Crystal & Case & Functional & Remark & ΔBE(In 3d5/2) vs. the substrate peak [eV] & ΔBE_initial(In 3d5/2) vs. substrate peak [eV] & Final-state relaxation term in BE(In 3d5/2) − BE(substrate In 3d5/2) [eV] \\
\hline
clean InP(110) & surface In atom (bonded to 3 P, and to N of the adsorbate; 0.4 Å below the adsorbate-free surface's top heavy atom; one of 2 alike) beside intact adsorbed Hf(NMe2)4, coverage 0.68 × 10¹⁴ cm⁻² & r²SCAN ΔSCF on r²SCAN+rVV10 geometries & its lab check passed, but had no case like this & -0.07 & -0.24 & 0.17 \\